| Crystal | Space group | Theory | Remark | B$_0$ [GPa] |
|---|---|---|---|---|
| Cs$_2$N$_3$Br | P4/mbm, No. 127 | PET-OMat-S (machine-learned potential) | - | 14 |
| La2SeF2Cl2 | R-3m | rVV10 | - | 44 |
| VTa$_2$Si$_2$ | P4/mbm, No. 127 | PET-OMAD-S (machine-learned potential) | - | 200 |
| GaPdRhCa$_2$ | Imm2, No. 44 | MACE-MPA-0 (machine-learned potential) | - | 64 |
| Fe$_2$SrO$_6$ | P$\bar{3}$1m, No. 162 | PBEsol | not the ground state | 114 |
| AuInI4 | I-4 | MACE-MPA-0 (machine-learned potential) | - | 3 |
| NbLaCa$_2$O$_6$ | C2/m, No. 12 | PBEsol | - | 136 |
| InGa3PBi3 | Pmm2 | PBEsol | - | 46 |
| HfSc$_2$Te$_4$ | Cmmm, No. 65 | SevenNet-0 (machine-learned potential) | - | 32 |
| NiMgP | P4/nmm, No. 129 | PBEsol | - | 114 |
| Li$_3$Ba | Pmmm, No. 47 | PET-OMat-S (machine-learned potential) | - | 11 |
| Mg4GeSe5 | I4/m | PET-OMAD-S (machine-learned potential) | - | 62 |
| AgCu$_3$Si$_2$Se$_6$ | P1, No. 1 | PBEsol | - | 71 |
| Al$_2$GaIn$_3$Sb$_6$ | P$\bar{4}$m2, No. 115 | PET-OMAD-S+D3(BJ) (machine-learned potential) | - | 50 |
| W$_3$Te$_4$ | P6$_3$/m, No. 176 | PBEsol | - | 71 |
| Sr$_2$RbO$_6$I | R$\bar{3}$, No. 148 | PBEsol | - | 55 |
| AlZnTi$_6$ | Pm$\bar{3}$, No. 200 | HSE06 | - | 116 |
| KBC | P63/mmc | LDA | - | 133 |
| Na$_2$Cs$_4$AsP | P$\bar{6}$m2, No. 187 | PET-OMat-S+D3(BJ) (machine-learned potential) | - | 11 |
| HfZrGe2As2 | P4mm | r²SCAN | - | 119 |
| Ni$_3$Li$_2$Si | R$\bar{3}$m, No. 166 | HSE06 | - | 115 |
| ZrScY | P3m1, No. 156 | PBEsol | - | 59 |
| PbCdSb$_2$ | I$\bar{4}$2d, No. 122 | MACE-MPA-0 (machine-learned potential) | - | 41 |
| GaIrTiSr | F$\bar{4}$3m, No. 216 | PBEsol | - | 118 |
| Y4PAsBiSb | P2/m | PBEsol | - | 74 |
| Au$_2$Ag$_2$Nb | Cm, No. 8 | HSE06 | - | 144 |
| Sn$_2$NiRhCa | I$\bar{4}$m2, No. 119 | PBEsol | - | 80 |
| BiIn$_2$S | R$\bar{3}$m, No. 166 | r²SCAN | doubtful: it relaxed to a cell whose proportions differ from the given one's by over 8% | 54 |
| CoScC$_2$ | Amm2, No. 38 | SevenNet-l3i5 (machine-learned potential) | - | 151 |
| WNbTa$_2$S$_6$ | R3, No. 146 | PET-OMAD-S (machine-learned potential) | - | 145 |
| PtRuLa$_2$Si$_6$ | Amm2, No. 38 | HSE06 | - | 127 |
| AlIrCoTa | Pmmm, No. 47 | MACE-MPA-0 (machine-learned potential) | doubtful: the cell is unstable against strain in DFT | 251 |